At the HSE06 with spin–orbit coupling level, electrons in Ba3Sc2O5Se (P4/mmm) shows a Seebeck coefficient α for a doping density of 1e+18/cm³ at room temperature of -435 uV/K, a Seebeck coefficient α for a doping density of 1e+19/cm³ at room temperature of -242 uV/K, a Seebeck coefficient α for a doping density of 1e+20/cm³ at room temperature of -93 uV/K and a Seebeck coefficient α for a doping density of 1e+21/cm³ at room temperature of -33 uV/K.

According to r²SCAN, BaSr2O3 (Immm) (at 300 K) has a median phonon mean free path for heat conduction of 26 nm, a median phonon group velocity (heat-carrying modes) of 2.8 km/s and a thermal-conductivity-weighted median phonon lifetime of 8.5 ps.

According to r²SCAN, K3Gd(PO4)2 (P2_1/m) has a vibrational Helmholtz free energy at 50 K of 75 meV per atom, a vibrational Helmholtz free energy at 100 K of 73 meV per atom, a vibrational Helmholtz free energy at 200 K of 61 meV per atom, a vibrational Helmholtz free energy at 298 K of 42 meV per atom, a vibrational Helmholtz free energy at 600 K of -50 meV per atom and a vibrational Helmholtz free energy at 1000 K of -226 meV per atom.

At the r²SCAN level, Cu6SnWS8 (F-43m) (remark: signs depend on the cell's orientation) shows an EO coefficient r41 of -1.08 pm/V.

According to r²SCAN, TbScGe (I4/mmm) has an average Tb vibrational frequency ωav of 95 1/cm, an average Sc vibrational frequency ωav of 177 1/cm and an average Ge vibrational frequency ωav of 145 1/cm.

According to r²SCAN, Ag2TeO5 (Cc) (at 300 K) has an a-axis lattice thermal conductivity of a single 100 nm grain of 1.4 W m-1 K-1, a lattice contribution to the thermal conductivity along b within one grain of size 100 nm of 1.1 W m-1 K-1 and a κL along c in a single 100 nm grain of 1.4 W m-1 K-1.

At the r²SCAN+rVV10 level, TlTbP2Se6 (P2_1) shows a root-mean-square displacement of phosphorus atoms along a at 298 K of 0.103 Å, an rms displacement of P along the b axis at 298 K of 0.102 Å, a u_rms of P along c at 298 K of 0.108 Å, a root-mean-square displacement of selenium atoms along a at 298 K of 0.119 Å, an rms displacement of Se along the b axis at 298 K of 0.123 Å and a u_rms of Se along c at 298 K of 0.121 Å.

According to HSE06 with spin–orbit coupling, conduction electrons in SrMgH4 (Cmc2_1) has a Seebeck coefficient α for a doping density of 1e+18/cm³ at 900 K of -728 uV/K, a Seebeck coefficient α for a doping density of 1e+19/cm³ at 900 K of -530 uV/K, a Seebeck coefficient α for a doping density of 1e+20/cm³ at 900 K of -334 uV/K and a Seebeck coefficient α for a doping density of 1e+21/cm³ at 900 K of -158 uV/K.